Calculated properties

Formula  System  Method  Remark  Result
V_O–N complex near the a-SiO2/a-InGaZnO4 interface  in the amorphous InGaZnO4, 6.3 Å away from interface 2  r²SCAN  one site in one model; the glass itself may hold the carrier; includes a wider rearrangement of the stack; the same calculation in HSE06 missed its lab check  Et − Ev (+2/-1), a-InGaZnO4 1.34 eV
N substituting for O, with H added, near the a-Al2O3/a-InGaZnO4 interface  in the amorphous InGaZnO4, 0.6 Å away from interface 2  r²SCAN  one site in one model; one charge is only metastable; the glass itself may hold the carrier; the passivant doesn't stay bonded at the defect; includes a wider rearrangement of the stack; an unsure charge correction; the same calculation in HSE06 missed its lab check  Et − Ev (+3/+2), a-InGaZnO4 -0.01 eV